First-principles data

At the DFT-HSE06 level, GaAl<sub>3</sub>N<sub>4</sub> in P-43m (remark: doubtful: it includes the strain energy of another functional's geometry) shows an energy of mixing from GaN and AlN in the F-43m structure of 0.367 meV/atom.